Computed values

tetragonal P4mm KNbO3(001) ferroelectric capacitor with V(001) electrodes under short-circuit boundary conditions, 17 cation planes thick, ending in KO, bcc V strained to fit the film, started as one domain, polarity named as it started, planes counted from the interface that the polarization points away from by r2SCAN+rVV10 (remark: not checked against measurements; the electrode is strained by up to 5.8%; the film split into two opposed domains, so its polarization and field are only means) -> density of states at the Fermi level in cation plane 7 0.0069 per eV per cation, density of states at the Fermi level in cation plane 8 0.69 per eV per cation, density of states at the Fermi level in cation plane 9 0.011 per eV per cation, density of states at the Fermi level in cation plane 10 0.98 per eV per cation, density of states at the Fermi level in cation plane 11 0.012 per eV per cation, density of states at the Fermi level in cation plane 12 0.82 per eV per cation
(0001)-oriented wurtzite Ga0.67Sc0.33N between short-circuited ruthenium-terminated RuAl(001) electrodes, 8 cation planes thick, ordered alloy with zigzag chains of the rarer cation, CsCl-type RuAl strained to fit the film, single domain, planes counted from the interface that the polarization points away from by r2SCAN+rVV10 (remark: not checked against measurements; an interface reacted) -> density of states at the Fermi level in cation plane 7 0.031 per eV per cation, density of states at the Fermi level in cation plane 8 0.066 per eV per cation
a shorted capacitor of wurtzite AlN (0001) between Ru(0001) electrodes, 16 cation planes thick, hcp Ru strained to fit the film, abrupt single-domain model, planes counted from the interface that the polarization points away from by r2SCAN+rVV10 (remark: not checked against measurements) -> density of states at the Fermi level in cation plane 7 8.8e-09 per eV per cation, density of states at the Fermi level in cation plane 8 2.7e-09 per eV per cation, density of states at the Fermi level in cation plane 9 1.3e-08 per eV per cation, density of states at the Fermi level in cation plane 10 6.1e-08 per eV per cation, density of states at the Fermi level in cation plane 11 5.8e-07 per eV per cation, density of states at the Fermi level in cation plane 12 5.8e-06 per eV per cation
short-circuited W(110)/Hf0.5Zr0.5O2(001)/W(110) capacitor with a polar Pca2_1 film, 8 cation planes thick, ordered alloy, bcc W strained to fit the film, abrupt single-domain model, polarization counted from cubic fluorite, with Mg in place of all the outermost cations and 1 O removed for each outermost cation at its top interface, polarized toward the top interface, planes counted from the interface that the polarization points away from by r2SCAN+rVV10 (remark: not checked against measurements; the film became distorted at an interface) -> density of states at the Fermi level in cation plane 7 0.0071 per eV per cation, density of states at the Fermi level in cation plane 8 0.016 per eV per cation